First-principles data

AM05 run on Y4Co2NiGa (Pmm2) (remark: doubtful: it includes the strain energy of another functional's geometry) finished: ΔH_mix relative to Y4Co3Ga (Pmm2) and Y4Ni3Ga (Pmm2) = 0.457 meV per atom
AM05 run on Y4CoNi2Ga (Pmm2) (remark: doubtful: it includes the strain energy of another functional's geometry) finished: ΔH_mix relative to Y4Co3Ga (Pmm2) and Y4Ni3Ga (Pmm2) = 5.539 meV per atom